Relaxed structures from a DFT study of these cases:
- an O vacancy with added H near the interface of amorphous HfO2 on amorphous SiO2 (model 2)
- an O vacancy near the interface of amorphous HfO2 on amorphous SiO2 (model 2)

They can include metastable forms and reference structures, such as a clean host or a free molecule. Learned potentials proposed many of the starting structures, and made any amorphous part.

A periodic cell (HHf40O149Si35, charge +3), relaxed in r2SCAN:
225
Lattice="11 0 0 0 11 0 0 0 24.807" pbc="T T T"
O 2.731 5.717 0.123
Hf 7.761 1.781 0.253
O 7.735 5.625 0.299
O 2.455 9.879 0.396
Hf 1.506 0.808 0.515
O 7.384 8.171 0.54
O 4.966 9.379 0.551
O 0.978 7.5 0.683
Hf 8.891 9.508 0.727
O 8.798 3.288 1.099
O 0.448 2.3 1.423
Hf 10.578 4.196 1.475
Hf 4.561 1.91 1.577
Hf 6.849 4.478 1.648
O 8.232 0.179 1.741
O 4.66 3.868 1.693
O 5.561 6.147 1.836
Hf 3.463 5.533 1.91
O 6.63 2.282 1.952
Hf 5.408 8.133 2.022
Hf 1.567 8.766 2.008
O 0.647 10.761 2.039
O 3.378 7.693 2.089
O 10.06 8.757 2.111
O 1.618 4.587 2.316
O 2.752 1.301 2.494
O 10.353 5.819 2.727
O 5.11 0.567 3.01
O 6.522 9.451 3.078
Hf 7.088 0.421 3.338
Hf 0.584 1.436 3.312
O 7.785 4.799 3.315
Hf 9.985 7.643 3.718
O 10.592 3.222 3.825
O 1.147 7.463 3.816
Hf 0.98 5.386 4.001
O 2.272 9.801 3.993
O 3.196 5.367 4.183
O 5.131 7.571 4.172
Hf 3.535 0.369 4.285
O 8.083 7.525 4.259
O 10.105 0.782 4.601
O 7.396 2.115 4.675
O 1.797 1.503 4.922
O 4.188 2.195 5.011
O 7.802 10.366 5.026
Hf 7.913 5.625 5.059
Hf 6.451 8.798 5.11
O 10.599 9.081 5.11
O 5.978 4.68 5.234
Hf 9.234 2.523 5.307
O 10.242 6.171 5.264
Hf 4.54 6.167 5.438
O 4.864 10.231 5.357
Hf 1.58 8.925 5.652
O 1.129 4.417 5.799
Hf 5.833 2.769 5.982
Hf 2.531 2.99 6.098
O 2.974 7.497 6.12
O 6.688 6.862 6.17
Hf 9.478 10.492 6.168
O 8.93 4.279 6.349
O 2.606 10.345 6.816
O 8.926 1.308 6.945
O 5.891 1.042 7.059
O 4.209 3.483 7.141
Hf 10.946 5.629 7.123
O 6.093 8.998 7.19
O 0.801 7.549 7.513
O 8.773 9.031 7.479
O 0.116 10.153 7.503
Hf 4.645 10.375 7.517
O 1.703 2.176 7.641
O 4.442 5.968 7.574
O 6.844 3.449 7.762
O 9.252 6.562 8.015
Hf 7.352 7.581 7.984
Hf 2.86 6.988 8.121
O 1.785 5.188 8.151
O 10.505 4.222 8.538
Hf 1.557 0.171 8.604
Hf 7.124 1.418 8.722
Hf 10.351 8.54 8.705
Hf 5.117 4.305 8.81
Hf 8.494 4.394 8.772
O 3.841 8.658 8.812
O 6.795 5.745 8.929
O 3.46 0.642 8.979
O 5.805 10.848 9.196
Hf 1.287 3.472 9.27
O 8.678 2.539 9.557
O 0.415 1.578 9.66
O 5.721 2.525 9.757
O 7.333 8.297 9.821
O 3.299 3.507 9.877
O 1.642 9.583 9.991
O 8.004 0.186 10.149
O 10.152 9.973 10.159
O 2.584 6.761 10.34
H 1.606 6.732 10.43
O 10.8 7.363 10.365
O 4.886 5.458 10.508
O 8.636 5.34 10.587
Hf 9.755 1.004 10.725
Hf 4.302 1.375 10.71
Hf 6.358 9.842 10.801
Hf 3.392 8.726 10.859
O 1.085 4.627 10.97
Hf 6.751 6.525 11.041
O 4.299 10.395 11.217
O 5.311 8.069 11.278
Hf 3.336 4.775 11.578
Hf 10.389 5.496 11.604
Hf 0.193 9.024 11.713
O 2.637 1.702 11.77
O 6.07 0.863 11.883
O 9.824 3.378 11.912
O 0.338 0.341 12.087
O 8.246 7.449 12.157
O 8.646 1.226 12.641
O 4.642 3.674 12.642
O 2.095 8.942 12.625
O 7.345 9.894 12.733
Si 1.56 1.136 12.849
O 6.305 5.696 12.755
O 0.273 7.05 12.769
Si 7.166 0.539 12.988
O 7.311 3.328 13.011
Si 8.832 2.852 13.06
O 2.61 5.801 13.139
O 9.823 9.345 13.069
Si 8.398 8.634 13.214
Si 5.998 4.253 13.366
O 1.037 2.406 13.7
O 0.16 4.893 13.688
Si 1.215 6.192 13.821
O 2.276 0.148 13.921
Si 2.263 9.564 14.181
O 6.829 0.865 14.493
O 9.581 2.995 14.49
Si 0.144 3.451 14.515
O 7.978 8.205 14.687
O 3.634 8.941 14.731
O 5.951 4.306 14.977
O 1.038 9.206 15.195
O 1.336 6.707 15.337
O 8.187 5.695 15.582
O 5.909 9.736 15.734
Si 6.062 0.323 15.814
O 4.572 0.95 15.918
O 0.774 3.832 15.93
Si 8.458 7.278 15.925
Si 4.582 8.858 16.041
Si 7.033 4.667 16.138
O 10.018 7.604 16.113
Si 0.59 7.936 16.139
O 5.083 7.366 16.343
O 7.655 3.302 16.736
O 2.609 2.278 16.908
O 6.923 0.802 17.085
O 7.572 7.639 17.232
Si 4.056 1.7 17.275
Si 1.412 3.268 17.311
O 3.796 9.387 17.337
O 6.289 5.36 17.392
Si 6.118 6.946 17.531
Si 6.801 2.311 17.69
O 5.229 2.75 17.665
O 0.992 8.115 17.694
O 0.166 2.56 18.069
O 2.05 4.373 18.322
O 3.955 0.692 18.537
Si 3.611 10.138 18.759
O 5.561 7.332 18.966
Si 0.875 8.931 19.113
O 7.359 2.274 19.182
O 10.514 9.812 19.163
O 2.08 9.987 19.193
Si 10.639 3 19.536
O 9.717 4.353 19.456
O 4.551 9.522 19.921
Si 2.166 4.285 19.953
O 8.191 10.825 20.012
O 9.746 1.849 20.186
Si 8.187 1.421 20.258
Si 5.265 8.137 20.32
O 0.965 3.29 20.437
Si 9.51 9.968 20.414
O 3.604 3.75 20.464
O 8.005 6.224 20.495
O 0.923 8.024 20.456
O 1.956 5.73 20.59
Si 9.207 5.166 20.764
O 9.166 8.493 20.905
O 6.616 8.426 21.152
Si 0.89 6.668 21.341
O 4.406 7.192 21.301
O 10.438 5.993 21.362
Si 7.963 7.58 21.39
O 6.06 4.053 21.535
O 7.535 1.8 21.695
O 10.169 10.685 21.714
Si 4.478 3.862 21.816
O 8.677 4.137 21.892
Si 7.328 3.329 22.237
O 4.381 2.365 22.513
O 3.99 5.132 22.725
Si 4.379 6.733 22.851
O 1.293 6.809 22.905
O 8.171 7.253 22.973
O 4.019 10.677 23.22
Si 10.183 10.763 23.299
Si 4.387 1.209 23.608
O 3.574 8 23.558
O 0.426 0.685 23.735
O 5.755 6.739 23.717
O 7.126 3.197 23.831
O 8.814 0.344 24.062
O 10.193 9.335 24.086
Si 7.268 6.9 24.259
Si 3.773 9.427 24.283
Si 1.268 6.286 24.443
O 5.647 1.201 24.674
O 3.26 1.69 24.734
O 0.161 5.112 24.679

A periodic cell (HHf40O149Si35, charge +3), relaxed in r2SCAN:
225
Lattice="11 0 0 0 11 0 0 0 24.807" pbc="T T T"
O 3.15 1.695 0.023
Hf 7.707 1.775 0.261
O 2.403 9.914 0.435
O 7.284 8.154 0.505
O 4.944 9.437 0.454
Hf 1.424 0.781 0.662
O 0.752 7.637 0.747
O 8.728 3.334 1.019
Hf 6.693 4.542 1.092
Hf 8.802 9.345 1.069
O 5.379 6.206 1.222
Hf 10.535 4.215 1.439
O 4.595 3.857 1.459
Hf 4.543 1.879 1.615
Hf 3.416 5.562 1.625
O 8.228 0.174 1.669
O 0.297 2.242 1.659
Hf 5.407 8.11 1.839
O 6.567 2.207 2.005
O 3.386 7.795 1.984
Hf 1.567 8.733 2.125
O 1.571 4.519 2.155
O 0.644 10.691 2.225
O 9.877 8.592 2.465
O 2.744 1.283 2.598
O 7.416 5.187 2.75
O 5.104 0.353 2.934
O 10.276 5.553 2.941
O 6.664 9.279 2.994
Hf 7.078 0.374 3.317
Hf 0.655 1.399 3.526
O 3.247 5.718 3.668
O 1.147 7.346 3.679
Hf 1.24 5.234 3.976
O 5.418 7.178 3.992
Hf 10.064 7.356 3.961
O 2.29 9.698 4.14
Hf 3.619 0.244 4.305
O 10.959 3.209 4.384
Hf 7.175 5.583 4.598
O 7.535 1.8 4.711
O 10.185 0.772 4.814
O 8.217 7.353 4.788
O 7.852 10.182 4.973
O 1.976 1.345 5.062
O 4.452 1.961 5.062
O 5.483 4.479 5.069
Hf 6.431 8.656 5.05
O 10.664 8.902 5.285
O 10.872 5.982 5.45
Hf 4.232 6.062 5.386
O 4.902 10.03 5.366
O 8.074 4.095 5.491
Hf 9.415 2.607 5.643
O 2.375 4.576 5.623
Hf 6.168 2.731 5.932
Hf 1.63 8.959 5.853
Hf 9.441 10.377 6.144
Hf 2.894 2.788 6.178
O 6.281 6.729 6.238
O 3.006 7.505 6.233
O 2.764 10.369 6.91
O 5.989 0.954 7.102
O 8.853 1.101 7.149
O 6.334 9.009 7.138
O 4.498 3.171 7.279
O 10.009 3.774 7.308
Hf -0.001 5.575 7.303
O 0.259 10.169 7.469
O 8.928 8.929 7.627
Hf 4.848 10.288 7.567
O 4.361 5.731 7.678
O 0.921 7.513 7.742
O 1.802 2.179 7.762
O 7.126 3.295 7.793
Hf 7.436 7.42 7.833
O 9.34 6.391 8.098
O 1.769 5.029 8.171
Hf 2.923 6.858 8.32
Hf 1.674 0.211 8.556
Hf 7.273 1.299 8.656
Hf 5.315 4.194 8.801
Hf 10.553 8.582 8.756
Hf 8.703 4.314 8.938
O 7.008 5.549 8.899
O 3.817 8.656 8.879
O 3.588 0.506 9.078
O 6.138 10.696 9.29
Hf 1.488 3.436 9.376
O 10.736 4.596 9.649
O 6.992 8.089 9.609
O 5.801 2.404 9.71
O 8.727 2.425 9.733
O 0.551 1.608 9.792
O 3.407 3.538 9.98
O 1.248 9.56 9.959
O 9.906 10.212 10.23
O 2.803 6.672 10.396
O 8.53 10.777 10.406
O 5.128 5.355 10.514
O 10.557 7.488 10.493
Hf 4.444 1.271 10.746
O 8.628 5.365 10.893
Hf 3.423 8.595 10.894
Hf 9.965 1.287 10.968
Hf 6.789 6.455 10.988
Hf 6.428 9.585 10.982
H 1.472 4.446 11.275
O 4.442 10.293 11.289
Hf 10.517 5.517 11.428
O 5.22 7.948 11.396
Hf 3.519 4.892 11.619
O 6.295 0.893 11.726
O 2.79 1.676 11.833
Hf 0.193 9.006 11.832
O 7.851 8.05 11.881
O 9.992 3.209 11.974
O 0.442 0.404 12.235
O 2.108 9.012 12.622
O 4.796 3.822 12.743
O 0.351 7.079 12.741
O 8.675 1.268 12.842
O 6.468 5.849 12.839
Si 1.718 1.183 12.946
O 7.474 3.49 13.041
O 7.211 10.05 13.034
Si 7.136 0.685 13.057
O 9.751 9.355 13.099
Si 8.933 2.89 13.18
O 2.705 5.884 13.172
Si 8.268 8.781 13.249
Si 6.151 4.403 13.442
O 0.285 4.903 13.632
O 1.2 2.451 13.815
Si 1.285 6.234 13.814
O 2.445 0.184 13.99
Si 2.329 9.601 14.185
O 6.572 1.18 14.448
O 9.71 3.071 14.573
Si 0.275 3.526 14.563
O 7.925 8.015 14.584
O 3.653 8.896 14.723
O 6.095 4.402 15.047
O 1.06 9.289 15.147
O 1.335 6.782 15.325
O 5.866 9.915 15.627
O 8.353 5.691 15.713
Si 5.935 0.509 15.789
Si 8.508 7.301 15.918
O 4.448 1.105 15.98
O 0.798 3.983 15.995
O 10.028 7.768 16.018
Si 4.621 8.95 16.02
Si 0.603 8.035 16.105
Si 7.141 4.726 16.244
O 5.172 7.481 16.323
O 7.707 3.353 16.855
O 6.852 0.899 17.051
O 2.571 2.487 17.077
O 7.634 7.744 17.203
O 3.829 9.515 17.3
Si 4.011 1.864 17.358
Si 1.341 3.449 17.432
O 6.362 5.472 17.442
Si 6.181 7.06 17.529
Si 6.784 2.371 17.749
O 5.23 2.873 17.714
O 0.945 8.246 17.663
O 0.081 2.717 18.149
O 1.901 4.59 18.445
O 3.923 0.817 18.578
Si 3.6 10.254 18.73
O 5.583 7.489 18.924
Si 0.828 9.07 19.084
O 7.314 2.284 19.239
O 10.527 10.038 19.172
O 2.075 10.067 19.151
O 9.526 4.391 19.541
Si 10.528 3.101 19.631
O 4.541 9.666 19.887
Si 2.038 4.445 20.074
O 8.164 10.919 20.157
O 9.691 1.929 20.331
Si 5.224 8.271 20.276
Si 8.121 1.509 20.385
O 0.82 8.123 20.394
Si 9.505 10.047 20.428
O 0.84 3.437 20.53
O 3.481 3.873 20.522
O 7.828 6.282 20.556
O 9.083 8.514 20.571
Si 9.043 5.244 20.834
O 1.852 5.852 20.796
O 6.552 8.576 21.123
O 4.29 7.319 21.173
O 10.293 6.105 21.323
Si 7.907 7.731 21.291
Si 0.716 6.837 21.369
O 5.941 4.136 21.589
O 7.391 1.932 21.765
O 10.171 10.523 21.827
Si 4.36 3.97 21.874
O 8.543 4.258 22.021
Si 7.191 3.442 22.342
O 4.211 2.498 22.606
O 3.93 5.288 22.74
Si 4.318 6.887 22.731
O 0.958 7.124 22.94
O 8.235 7.601 22.881
O 3.881 10.768 23.203
O 5.79 6.971 23.385
Si 10.102 10.911 23.38
O 3.491 8.088 23.496
Si 4.244 1.285 23.646
O 0.443 0.696 23.817
O 8.828 0.829 23.795
O 6.895 3.31 23.944
Si 7.25 7.073 24.041
Si 3.683 9.504 24.262
Si 1.002 6.484 24.434
O 9.938 9.607 24.36
O 5.547 1.235 24.663
O 10.925 5.275 24.678
O 7.721 5.707 24.698
O 2.466 5.875 24.776

A periodic cell (HHf40O149Si35, net moment 1 μB), relaxed in r2SCAN:
225
Lattice="11 0 0 0 11 0 0 0 24.807" pbc="T T T"
Hf 7.73 1.754 0.313
O 4.981 9.368 0.443
O 7.271 8.018 0.495
O 2.443 9.89 0.462
Hf 1.412 0.728 0.683
O 0.766 7.66 0.69
O 8.736 3.317 1.011
Hf 6.633 4.491 1.056
O 5.345 6.17 1.161
Hf 8.628 9.268 1.313
O 4.541 3.837 1.398
Hf 10.544 4.186 1.453
Hf 4.518 1.856 1.611
O 0.291 2.204 1.643
Hf 3.386 5.55 1.616
O 8.256 0.232 1.724
Hf 5.428 8.038 1.863
O 6.52 2.264 1.989
O 3.387 7.754 1.961
O 1.572 4.483 2.136
Hf 1.551 8.691 2.153
O 0.668 10.659 2.241
O 9.972 8.546 2.482
O 2.748 1.264 2.579
O 7.388 5.173 2.66
O 6.887 9.23 2.811
O 5.108 0.29 2.873
O 10.268 5.472 2.964
Hf 7.061 0.349 3.353
Hf 0.668 1.378 3.547
O 1.173 7.24 3.587
O 3.274 5.652 3.654
O 5.427 7.186 3.93
Hf 1.273 5.161 3.995
Hf 10.112 7.292 3.992
O 2.28 9.637 4.165
Hf 3.631 0.178 4.296
O 0.015 3.189 4.385
Hf 7.171 5.512 4.533
O 8.235 7.249 4.63
O 7.556 1.782 4.685
O 10.202 0.752 4.794
O 7.869 10.167 4.934
O 5.48 4.406 5.012
O 1.995 1.305 5.051
O 4.468 1.895 5.057
Hf 6.505 8.586 5.102
O 10.674 8.854 5.3
O 4.971 10.051 5.281
O 8.102 4.063 5.442
Hf 4.269 6.029 5.387
O 10.964 5.968 5.469
O 2.424 4.524 5.625
Hf 9.438 2.584 5.662
Hf 6.187 2.681 5.948
Hf 1.632 8.947 5.947
O 6.283 6.633 6.133
Hf 9.44 10.351 6.147
Hf 2.918 2.734 6.199
O 3.021 7.475 6.204
O 2.762 10.371 6.899
O 6.057 0.927 7.062
O 8.908 1.106 7.112
O 6.147 8.898 7.151
O 4.528 3.141 7.276
O 10.015 3.82 7.267
Hf 0.058 5.602 7.356
O 0.288 10.108 7.487
Hf 4.818 10.309 7.523
O 4.387 5.711 7.644
O 8.865 9.029 7.644
Hf 7.45 7.427 7.71
O 1.8 2.187 7.762
O 7.143 3.292 7.78
O 0.978 7.541 7.754
O 9.411 6.512 8.068
O 1.811 5.018 8.204
Hf 2.965 6.865 8.321
Hf 1.672 0.156 8.665
Hf 7.27 1.271 8.733
Hf 5.362 4.194 8.781
O 7.03 5.562 8.831
O 3.877 8.629 8.823
Hf 10.456 8.57 8.76
Hf 8.727 4.303 8.919
O 3.571 0.574 9.059
O 5.991 10.678 9.185
Hf 1.479 3.383 9.39
O 7.103 8.116 9.538
O 10.757 4.605 9.591
O 5.823 2.397 9.725
O 8.811 2.455 9.678
O 0.513 1.549 9.755
O 3.411 3.544 9.998
O 1.674 9.582 10.065
O 10.23 10.025 10.198
O 8.033 0.146 10.37
O 2.877 6.694 10.397
O 10.711 7.429 10.444
O 5.182 5.342 10.488
Hf 9.833 0.987 10.832
Hf 4.41 1.327 10.782
O 8.646 5.416 10.811
Hf 3.47 8.676 10.849
Hf 6.531 9.63 10.806
Hf 6.811 6.518 10.918
H 1.475 4.49 11.262
O 5.305 7.973 11.309
O 4.53 10.337 11.261
Hf 10.524 5.481 11.412
Hf 3.513 4.976 11.569
Hf 0.236 9.015 11.743
O 2.694 1.711 11.79
O 7.937 8.09 11.821
O 10.011 3.386 11.946
O 5.96 1.251 12.111
O 0.386 0.397 12.219
O 2.135 8.974 12.645
O 8.648 1.352 12.697
O 4.776 3.963 12.758
O 6.54 5.927 12.807
O 0.293 7.065 12.76
Si 1.648 1.186 12.905
O 7.226 10.144 12.896
O 7.476 3.55 13.031
Si 7.114 0.779 13.056
Si 8.949 2.957 13.073
O 9.8 9.411 13.064
O 2.694 5.93 13.168
Si 8.302 8.875 13.162
Si 6.171 4.491 13.393
O 0.316 4.9 13.698
O 1.167 2.424 13.84
Si 1.27 6.255 13.804
O 2.424 0.203 13.942
Si 2.343 9.621 14.152
O 9.677 3.061 14.52
O 7.939 8.136 14.531
O 6.896 1.105 14.605
Si 0.24 3.506 14.561
O 3.703 8.981 14.706
O 6.113 4.467 15.014
O 1.116 9.324 15.186
O 1.32 6.801 15.333
O 8.362 5.763 15.669
O 5.933 9.902 15.722
Si 6.082 0.493 15.849
Si 8.5 7.385 15.846
O 4.591 1.128 15.97
O 0.729 3.894 16.04
O 10.02 7.846 16.015
Si 4.637 8.973 16.011
Si 0.606 8.065 16.093
Si 7.17 4.765 16.19
O 5.144 7.481 16.304
O 7.721 3.386 16.822
O 2.641 2.48 17.024
O 7.613 7.792 17.146
O 6.909 0.897 17.174
Si 4.082 1.861 17.334
O 3.819 9.509 17.292
Si 1.363 3.367 17.426
O 6.4 5.491 17.413
Si 6.183 7.074 17.485
O 0.929 8.258 17.67
Si 6.843 2.411 17.767
O 5.275 2.876 17.764
O 0.167 2.579 18.205
O 1.906 4.514 18.448
O 3.929 0.81 18.551
Si 3.612 10.247 18.718
O 5.573 7.469 18.892
Si 0.836 9.061 19.097
O 7.436 2.357 19.239
O 2.097 10.046 19.176
O 10.555 10.048 19.238
O 9.598 4.309 19.532
Si 10.588 3.013 19.664
O 4.573 9.661 19.864
Si 2.061 4.396 20.074
O 8.168 10.899 20.12
Si 5.221 8.244 20.25
Si 8.154 1.486 20.381
O 9.74 1.863 20.391
O 0.823 8.087 20.387
Si 9.478 9.993 20.45
O 3.512 3.845 20.516
O 7.846 6.2 20.504
O 9.052 8.451 20.475
O 0.889 3.376 20.569
Si 9.063 5.168 20.806
O 1.854 5.814 20.766
O 4.263 7.315 21.146
O 6.561 8.51 21.083
Si 7.911 7.652 21.246
O 10.297 6.057 21.287
Si 0.717 6.794 21.353
O 5.957 4.101 21.592
O 7.365 1.877 21.73
Si 4.378 3.937 21.882
O 10.046 10.379 21.91
O 8.559 4.177 21.983
Si 7.199 3.379 22.342
O 4.216 2.462 22.601
O 3.937 5.271 22.714
Si 4.311 6.877 22.712
O 8.245 7.523 22.826
O 0.946 7.081 22.915
O 3.892 10.726 23.204
O 5.796 6.974 23.312
O 3.482 8.066 23.482
Si 9.98 10.819 23.465
Si 4.239 1.246 23.656
O 8.837 0.923 23.759
O 0.4 0.474 23.868
O 6.886 3.229 23.924
Si 7.251 7.008 24
Si 3.703 9.466 24.286
Si 0.986 6.469 24.43
O 9.615 9.602 24.479
O 7.661 5.596 24.581
O 5.531 1.192 24.673
O 10.896 5.277 24.687
O 2.442 5.838 24.743
O 3.123 1.666 24.804

A periodic cell (HHf40O149Si35, charge +2, net moment 1 μB), relaxed in r2SCAN:
225
Lattice="11 0 0 0 11 0 0 0 24.807" pbc="T T T"
O 7.739 5.663 0.239
Hf 7.793 1.798 0.297
O 2.457 9.861 0.408
Hf 1.552 0.808 0.466
O 7.506 8.239 0.462
O 4.964 9.343 0.597
O 1.01 7.49 0.669
Hf 8.967 9.559 0.77
O 8.841 3.327 1.078
O 0.59 2.361 1.352
Hf 10.595 4.188 1.499
Hf 4.607 1.935 1.623
Hf 6.842 4.542 1.607
O 4.649 3.905 1.651
Hf 3.417 5.585 1.659
O 5.543 6.202 1.719
O 8.237 0.209 1.792
O 6.665 2.369 1.955
Hf 1.491 8.774 2.037
O 0.62 10.797 1.968
O 3.326 7.657 2.106
Hf 5.34 8.132 2.117
O 10.149 8.746 2.129
O 2.807 1.242 2.487
O 1.819 4.753 2.474
O 10.376 5.823 2.705
O 6.461 9.491 3.125
O 5.185 0.713 3.153
Hf 0.629 1.456 3.259
O 7.728 4.91 3.269
Hf 7.157 0.487 3.447
O 10.643 3.279 3.609
Hf 9.967 7.598 3.728
O 1.123 7.435 3.891
O 2.238 9.813 3.957
Hf 0.822 5.239 4.185
O 5.096 7.457 4.198
Hf 3.518 0.393 4.344
O 8.044 7.555 4.271
O 10.129 0.835 4.521
O 7.557 2.176 4.78
O 1.814 1.614 4.864
O 2.921 4.94 5.013
O 4.2 2.155 5.146
Hf 7.853 5.634 5.071
Hf 6.401 8.782 5.116
O 10.571 9.065 5.098
O 7.788 10.373 5.077
O 10.059 6.099 5.221
O 5.959 4.633 5.255
Hf 9.519 2.639 5.432
O 4.845 10.203 5.367
Hf 4.516 6.072 5.577
Hf 1.57 8.843 5.601
O 0.478 3.902 5.876
Hf 5.907 2.723 6.033
Hf 2.55 3.135 6.086
O 3.068 7.561 6.148
Hf 9.513 10.519 6.135
O 6.646 6.846 6.203
O 8.817 4.336 6.479
O 2.612 10.389 6.742
O 9.242 1.367 6.933
O 5.972 0.983 7.105
Hf 10.889 5.582 7.071
O 4.257 3.445 7.21
O 6.087 9.004 7.196
O 0.807 7.524 7.52
O 8.758 9.095 7.482
O 0.138 10.108 7.466
Hf 4.625 10.352 7.523
O 1.757 2.162 7.65
O 4.448 5.964 7.644
O 6.823 3.394 7.844
O 1.828 5.053 7.936
O 9.245 6.638 8.036
Hf 7.362 7.605 7.992
Hf 2.804 6.966 8.093
Hf 1.548 0.207 8.511
O 10.508 4.327 8.715
Hf 10.351 8.525 8.665
Hf 7.043 1.415 8.847
Hf 5.107 4.281 8.842
Hf 8.481 4.397 8.794
O 3.789 8.657 8.779
O 6.796 5.737 8.94
O 3.439 0.604 9.003
Hf 1.293 3.445 9.211
O 5.745 10.823 9.263
O 0.395 1.562 9.63
O 8.665 2.514 9.563
O 7.254 8.302 9.819
O 5.685 2.512 9.855
O 3.295 3.49 9.886
O 1.598 9.589 9.979
O 10.109 9.95 10.148
O 7.961 0.17 10.221
O 2.539 6.75 10.283
O 10.806 7.343 10.348
H 1.559 6.754 10.387
O 4.864 5.454 10.536
O 8.607 5.346 10.63
Hf 9.751 0.982 10.71
Hf 4.24 1.344 10.737
Hf 3.334 8.73 10.81
Hf 6.31 9.817 10.86
O 1.14 4.598 10.962
Hf 6.714 6.528 11.04
O 5.247 8.058 11.278
O 4.24 10.378 11.285
Hf 10.423 5.455 11.531
Hf 3.313 4.758 11.581
Hf 0.157 9.005 11.677
O 2.595 1.74 11.802
O 6.013 0.867 11.925
O 9.846 3.36 11.891
O 0.31 0.349 12.084
O 8.147 7.533 12.137
O 8.632 1.243 12.634
O 2.051 8.911 12.608
O 4.621 3.683 12.678
O 0.218 7.022 12.75
O 6.288 5.719 12.78
O 7.311 9.93 12.791
Si 1.524 1.135 12.859
Si 7.148 0.578 12.992
Si 8.825 2.869 13.026
O 7.306 3.353 12.95
O 2.597 5.834 13.121
O 9.807 9.349 13.062
Si 8.371 8.669 13.22
Si 5.994 4.262 13.357
O 0.177 4.866 13.668
O 0.994 2.359 13.774
Si 1.191 6.191 13.791
O 2.268 0.131 13.898
Si 2.243 9.548 14.143
O 6.848 0.936 14.504
O 9.54 3.034 14.475
Si 0.113 3.455 14.527
O 7.988 8.209 14.697
O 3.616 8.935 14.706
O 5.992 4.274 14.974
O 1.023 9.208 15.172
O 1.306 6.704 15.312
O 8.207 5.7 15.598
O 5.903 9.769 15.672
Si 6.067 0.355 15.793
O 4.58 0.985 15.903
Si 8.462 7.286 15.931
O 0.715 3.851 15.957
Si 4.586 8.881 15.996
Si 7.053 4.664 16.137
Si 0.587 7.942 16.116
O 10.015 7.621 16.151
O 5.088 7.391 16.308
O 7.68 3.314 16.769
O 2.643 2.358 16.857
O 6.916 0.803 17.087
O 7.563 7.648 17.232
Si 4.066 1.743 17.25
Si 1.415 3.286 17.306
O 3.826 9.428 17.302
O 6.276 5.369 17.365
Si 6.105 6.955 17.503
Si 6.817 2.312 17.698
O 5.25 2.768 17.672
O 1.03 8.134 17.66
O 0.221 2.504 18.078
O 2.036 4.379 18.346
O 3.921 0.737 18.509
Si 3.646 10.169 18.728
O 5.524 7.33 18.933
Si 0.911 8.939 19.08
O 10.57 9.85 19.148
O 7.378 2.252 19.189
O 2.134 9.967 19.2
O 9.724 4.292 19.413
Si 10.664 2.954 19.53
O 4.637 9.585 19.864
Si 2.175 4.268 19.976
O 8.208 10.792 19.97
Si 8.211 1.381 20.246
O 9.775 1.798 20.174
Si 5.287 8.17 20.278
O 8.002 6.169 20.449
O 0.936 7.999 20.394
Si 9.53 9.94 20.378
O 0.971 3.271 20.451
O 3.615 3.723 20.478
O 1.984 5.705 20.639
Si 9.211 5.118 20.713
O 9.194 8.434 20.767
O 6.658 8.404 21.089
O 10.442 5.962 21.275
Si 0.877 6.666 21.3
O 4.387 7.282 21.271
Si 7.998 7.545 21.321
O 6.11 3.993 21.488
O 7.575 1.746 21.691
O 10.127 10.624 21.723
Si 4.531 3.849 21.805
O 8.714 4.088 21.854
Si 7.369 3.281 22.221
O 4.432 2.366 22.542
O 4.105 5.167 22.672
Si 4.431 6.782 22.809
O 1.194 6.889 22.867
O 8.242 7.252 22.9
O 4.056 10.677 23.265
Si 10.22 10.765 23.302
Si 4.438 1.212 23.646
O 5.825 6.842 23.63
O 3.585 7.996 23.563
O 0.489 0.685 23.666
O 7.165 3.17 23.811
O 8.887 0.375 24.109
O 10.251 9.355 24.113
Si 7.334 6.965 24.209
Si 3.784 9.414 24.316
Si 1.198 6.313 24.381
O 5.692 1.194 24.719
O 0.139 5.126 24.674
O 2.689 5.684 24.718
O 3.312 1.71 24.754
